{"compound": "V2ReRu", "space_group": "P4/mmm", "method": "DFT-r2SCAN", "plasma frequency [eV]": 5.27, "rms Fermi velocity [×10⁵ m/s]": 4.12, "resistivity times mean free path [×10⁻¹⁶ Ω m²]": 8.10, "lowest plasma frequency [eV]": 4.88, "highest plasma frequency [eV]": 5.45, "resistivity times mean free path along best axis [×10⁻¹⁶ Ω m²]": 7.59}
{"compound": "monoclinic V2PtTe6", "space_group": "C2/m", "method": "r²SCAN+rVV10", "plasma frequency [eV]": 1.27, "rms Fermi velocity [×10⁵ m/s]": 2.59, "resistivity times mean free path [×10⁻¹⁶ Ω m²]": 86.2, "lowest plasma frequency [eV]": 0.73, "highest plasma frequency [eV]": 1.50, "resistivity times mean free path along best axis [×10⁻¹⁶ Ω m²]": 61.0}
{"compound": "cubic Ag2LiGe", "space_group": "Fm-3m", "method": "DFT-r2SCAN", "plasma frequency [eV]": 6.81, "rms Fermi velocity [×10⁵ m/s]": 11.0, "resistivity times mean free path [×10⁻¹⁶ Ω m²]": 11.8}
{"compound": "orthorhombic Cu2IrZr3", "space_group": "Cmmm", "method": "DFT-r2SCAN", "plasma frequency [eV]": 4.01, "rms Fermi velocity [×10⁵ m/s]": 3.59, "resistivity times mean free path [×10⁻¹⁶ Ω m²]": 12.3, "lowest plasma frequency [eV]": 3.02, "highest plasma frequency [eV]": 4.63, "resistivity times mean free path along best axis [×10⁻¹⁶ Ω m²]": 9.76}
{"compound": "orthorhombic ordered Mg0.5Zn0.5Ga", "space_group": "Cmcm", "method": "DFT-r2SCAN", "plasma frequency [eV]": 6.78, "rms Fermi velocity [×10⁵ m/s]": 10.6, "resistivity times mean free path [×10⁻¹⁶ Ω m²]": 11.9, "lowest plasma frequency [eV]": 5.80, "highest plasma frequency [eV]": 7.70, "resistivity times mean free path along best axis [×10⁻¹⁶ Ω m²]": 9.21}
{"compound": "Y4ZrIn5", "space_group": "P4/mmm", "method": "DFT-r2SCAN", "plasma frequency [eV]": 3.70, "rms Fermi velocity [×10⁵ m/s]": 4.61, "resistivity times mean free path [×10⁻¹⁶ Ω m²]": 19.2, "lowest plasma frequency [eV]": 2.32, "highest plasma frequency [eV]": 4.23, "resistivity times mean free path along best axis [×10⁻¹⁶ Ω m²]": 14.6}
{"compound": "monoclinic SrBiB2O6", "space_group": "C2/c", "method": "DFT-r2SCAN", "plasma frequency [eV]": 2.08, "rms Fermi velocity [×10⁵ m/s]": 2.71, "resistivity times mean free path [×10⁻¹⁶ Ω m²]": 32.9, "lowest plasma frequency [eV]": 0.29, "highest plasma frequency [eV]": 2.70, "resistivity times mean free path along best axis [×10⁻¹⁶ Ω m²]": 20.3}
{"compound": "orthorhombic CuLaBaSi3", "space_group": "Fmmm", "method": "DFT-r2SCAN", "plasma frequency [eV]": 2.58, "rms Fermi velocity [×10⁵ m/s]": 3.40, "resistivity times mean free path [×10⁻¹⁶ Ω m²]": 27.2, "lowest plasma frequency [eV]": 1.95, "highest plasma frequency [eV]": 2.91, "resistivity times mean free path along best axis [×10⁻¹⁶ Ω m²]": 21.2}
{"compound": "monoclinic RuMg5", "space_group": "C2/m", "method": "DFT-r2SCAN", "plasma frequency [eV]": 4.46, "rms Fermi velocity [×10⁵ m/s]": 5.97, "resistivity times mean free path [×10⁻¹⁶ Ω m²]": 15.3, "lowest plasma frequency [eV]": 3.89, "highest plasma frequency [eV]": 5.02, "resistivity times mean free path along best axis [×10⁻¹⁶ Ω m²]": 12.3}
{"compound": "orthorhombic RuNbSi", "space_group": "Pnma", "method": "DFT-r2SCAN", "plasma frequency [eV]": 3.16, "rms Fermi velocity [×10⁵ m/s]": 2.83, "resistivity times mean free path [×10⁻¹⁶ Ω m²]": 15.3, "lowest plasma frequency [eV]": 2.42, "highest plasma frequency [eV]": 3.81, "resistivity times mean free path along best axis [×10⁻¹⁶ Ω m²]": 11.7}
{"compound": "monoclinic Bi3Y6SbSe2", "space_group": "C2/m", "method": "r²SCAN+rVV10", "plasma frequency [eV]": 3.61, "rms Fermi velocity [×10⁵ m/s]": 6.79, "resistivity times mean free path [×10⁻¹⁶ Ω m²]": 26.1, "lowest plasma frequency [eV]": 3.34, "highest plasma frequency [eV]": 3.76, "resistivity times mean free path along best axis [×10⁻¹⁶ Ω m²]": 24.2}
{"compound": "tetragonal Ga3Zn4MgCa2", "space_group": "P-4m2", "method": "DFT-r2SCAN", "plasma frequency [eV]": 5.69, "rms Fermi velocity [×10⁵ m/s]": 7.84, "resistivity times mean free path [×10⁻¹⁶ Ω m²]": 12.4, "lowest plasma frequency [eV]": 5.40, "highest plasma frequency [eV]": 5.83, "resistivity times mean free path along best axis [×10⁻¹⁶ Ω m²]": 11.3}
{"compound": "tetragonal InNi12Cr3", "space_group": "P4/mmm", "method": "DFT-r2SCAN", "plasma frequency [eV]": 2.78, "rms Fermi velocity [×10⁵ m/s]": 1.87, "resistivity times mean free path [×10⁻¹⁶ Ω m²]": 14.5, "lowest plasma frequency [eV]": 2.17, "highest plasma frequency [eV]": 3.04, "resistivity times mean free path along best axis [×10⁻¹⁶ Ω m²]": 11.8}
{"compound": "BaHf2F11", "space_group": "Ibam", "method": "DFT-r2SCAN", "plasma frequency [eV]": 0.42, "rms Fermi velocity [×10⁵ m/s]": 0.34, "resistivity times mean free path [×10⁻¹⁶ Ω m²]": 107, "lowest plasma frequency [eV]": 0.24, "highest plasma frequency [eV]": 0.58, "resistivity times mean free path along best axis [×10⁻¹⁶ Ω m²]": 65.5}
{"compound": "hexagonal AlNi3Hf2", "space_group": "P6_3/mmc", "method": "DFT-r2SCAN", "plasma frequency [eV]": 3.21, "rms Fermi velocity [×10⁵ m/s]": 2.62, "resistivity times mean free path [×10⁻¹⁶ Ω m²]": 13.8, "lowest plasma frequency [eV]": 3.12, "highest plasma frequency [eV]": 3.39, "resistivity times mean free path along best axis [×10⁻¹⁶ Ω m²]": 13.8}
{"compound": "monoclinic Zn3Pd4Sc2", "space_group": "C2/m", "method": "DFT-r2SCAN", "plasma frequency [eV]": 4.11, "rms Fermi velocity [×10⁵ m/s]": 5.39, "resistivity times mean free path [×10⁻¹⁶ Ω m²]": 16.4, "lowest plasma frequency [eV]": 3.29, "highest plasma frequency [eV]": 4.61, "resistivity times mean free path along best axis [×10⁻¹⁶ Ω m²]": 12.8}
{"compound": "trigonal Ga2MnNb3C2", "space_group": "P3m1", "method": "DFT-r2SCAN", "plasma frequency [eV]": 3.30, "rms Fermi velocity [×10⁵ m/s]": 3.93, "resistivity times mean free path [×10⁻¹⁶ Ω m²]": 20.6, "lowest plasma frequency [eV]": 2.01, "highest plasma frequency [eV]": 3.78, "resistivity times mean free path along best axis [×10⁻¹⁶ Ω m²]": 16.6}
{"compound": "BaMgSi2", "space_group": "Pnma", "method": "DFT-r2SCAN", "plasma frequency [eV]": 1.95, "rms Fermi velocity [×10⁵ m/s]": 4.36, "resistivity times mean free path [×10⁻¹⁶ Ω m²]": 63.0, "lowest plasma frequency [eV]": 0.92, "highest plasma frequency [eV]": 3.06, "resistivity times mean free path along best axis [×10⁻¹⁶ Ω m²]": 28.1}
{"compound": "rhombohedral Bi2Au4CaBa", "space_group": "R-3m", "method": "r²SCAN+rVV10", "plasma frequency [eV]": 4.73, "rms Fermi velocity [×10⁵ m/s]": 7.16, "resistivity times mean free path [×10⁻¹⁶ Ω m²]": 16.5, "lowest plasma frequency [eV]": 3.34, "highest plasma frequency [eV]": 5.29, "resistivity times mean free path along best axis [×10⁻¹⁶ Ω m²]": 13.3}
{"compound": "SrLa2Pt2", "space_group": "P4/mbm", "method": "DFT-r2SCAN", "plasma frequency [eV]": 2.79, "rms Fermi velocity [×10⁵ m/s]": 3.16, "resistivity times mean free path [×10⁻¹⁶ Ω m²]": 22.0, "lowest plasma frequency [eV]": 2.73, "highest plasma frequency [eV]": 2.82, "resistivity times mean free path along best axis [×10⁻¹⁶ Ω m²]": 21.8}
{"compound": "monoclinic MgSc3O", "space_group": "Cm", "method": "DFT-r2SCAN", "plasma frequency [eV]": 1.55, "rms Fermi velocity [×10⁵ m/s]": 1.53, "resistivity times mean free path [×10⁻¹⁶ Ω m²]": 35.0, "lowest plasma frequency [eV]": 1.29, "highest plasma frequency [eV]": 1.79, "resistivity times mean free path along best axis [×10⁻¹⁶ Ω m²]": 28.0}
{"compound": "orthorhombic Sn5Zn3Sr2", "space_group": "Ibam", "method": "DFT-r2SCAN", "plasma frequency [eV]": 4.58, "rms Fermi velocity [×10⁵ m/s]": 8.84, "resistivity times mean free path [×10⁻¹⁶ Ω m²]": 22.2, "lowest plasma frequency [eV]": 2.11, "highest plasma frequency [eV]": 5.42, "resistivity times mean free path along best axis [×10⁻¹⁶ Ω m²]": 16.2}
{"compound": "tetragonal Ga2Fe5Si", "space_group": "I4/mmm", "method": "DFT-r2SCAN", "plasma frequency [eV]": 3.15, "rms Fermi velocity [×10⁵ m/s]": 2.88, "resistivity times mean free path [×10⁻¹⁶ Ω m²]": 15.5, "lowest plasma frequency [eV]": 2.69, "highest plasma frequency [eV]": 3.35, "resistivity times mean free path along best axis [×10⁻¹⁶ Ω m²]": 14.2}
{"compound": "cubic holmium polonide", "space_group": "Fm-3m", "method": "r²SCAN+rVV10", "plasma frequency [eV]": 5.62, "rms Fermi velocity [×10⁵ m/s]": 7.50, "resistivity times mean free path [×10⁻¹⁶ Ω m²]": 12.5}
{"compound": "monoclinic Rh2Mg3Sr4", "space_group": "C2/m", "method": "DFT-r2SCAN", "plasma frequency [eV]": 3.00, "rms Fermi velocity [×10⁵ m/s]": 4.05, "resistivity times mean free path [×10⁻¹⁶ Ω m²]": 23.7, "lowest plasma frequency [eV]": 2.44, "highest plasma frequency [eV]": 3.25, "resistivity times mean free path along best axis [×10⁻¹⁶ Ω m²]": 20.0}
{"compound": "orthorhombic AlAuCu", "space_group": "Ama2", "method": "DFT-r2SCAN", "plasma frequency [eV]": 7.40, "rms Fermi velocity [×10⁵ m/s]": 10.8, "resistivity times mean free path [×10⁻¹⁶ Ω m²]": 9.93, "lowest plasma frequency [eV]": 6.54, "highest plasma frequency [eV]": 8.02, "resistivity times mean free path along best axis [×10⁻¹⁶ Ω m²]": 8.73}
{"compound": "Sc3RhSi3", "space_group": "C2/m", "method": "DFT-r2SCAN", "plasma frequency [eV]": 2.42, "rms Fermi velocity [×10⁵ m/s]": 2.82, "resistivity times mean free path [×10⁻¹⁶ Ω m²]": 25.2, "lowest plasma frequency [eV]": 2.26, "highest plasma frequency [eV]": 2.59, "resistivity times mean free path along best axis [×10⁻¹⁶ Ω m²]": 22.1}
{"compound": "tetragonal Al4AgLa2Ge3", "space_group": "P-4m2", "method": "DFT-r2SCAN", "plasma frequency [eV]": 3.87, "rms Fermi velocity [×10⁵ m/s]": 5.53, "resistivity times mean free path [×10⁻¹⁶ Ω m²]": 19.8, "lowest plasma frequency [eV]": 3.62, "highest plasma frequency [eV]": 4.33, "resistivity times mean free path along best axis [×10⁻¹⁶ Ω m²]": 16.3}
{"compound": "AgPSe3", "space_group": "P21/c", "method": "r²SCAN+rVV10", "plasma frequency [eV]": 1.10, "rms Fermi velocity [×10⁵ m/s]": 2.63, "resistivity times mean free path [×10⁻¹⁶ Ω m²]": 116, "lowest plasma frequency [eV]": 0.47, "highest plasma frequency [eV]": 1.44, "resistivity times mean free path along best axis [×10⁻¹⁶ Ω m²]": 72.0}
{"compound": "rhombohedral Fe2As3", "space_group": "R-3c", "method": "DFT-r2SCAN", "plasma frequency [eV]": 0.98, "rms Fermi velocity [×10⁵ m/s]": 2.30, "resistivity times mean free path [×10⁻¹⁶ Ω m²]": 137, "lowest plasma frequency [eV]": 0.88, "highest plasma frequency [eV]": 1.16, "resistivity times mean free path along best axis [×10⁻¹⁶ Ω m²]": 118}
{"compound": "monoclinic PtNi8As2", "space_group": "Cm", "method": "DFT-r2SCAN", "plasma frequency [eV]": 2.50, "rms Fermi velocity [×10⁵ m/s]": 1.89, "resistivity times mean free path [×10⁻¹⁶ Ω m²]": 16.0, "lowest plasma frequency [eV]": 1.97, "highest plasma frequency [eV]": 3.18, "resistivity times mean free path along best axis [×10⁻¹⁶ Ω m²]": 10.3}
{"compound": "orthorhombic Al2Pd", "space_group": "Pnma", "method": "DFT-r2SCAN", "plasma frequency [eV]": 3.95, "rms Fermi velocity [×10⁵ m/s]": 6.04, "resistivity times mean free path [×10⁻¹⁶ Ω m²]": 23.2, "lowest plasma frequency [eV]": 3.73, "highest plasma frequency [eV]": 4.07, "resistivity times mean free path along best axis [×10⁻¹⁶ Ω m²]": 19.6}